DFT results

Q: What does r²SCAN+D3(BJ) give for BiSbSeTe₂ (#160) (remark: doubtful: it includes the strain energy of another functional's geometry)?
A: The formation energy is -0.23 eV per atom.